| Crystal | Symmetry | Functional | Remark | Enthalpy of mixing ΔH_mix from the Pm-3m end members K3AuO and Rb3AuO [meV per atom] |
|---|---|---|---|---|
| AuK2RbO | P4/mmm, tetragonal | DFT-PBE | doubtful: it includes the strain energy of another functional's geometry | 2.084 |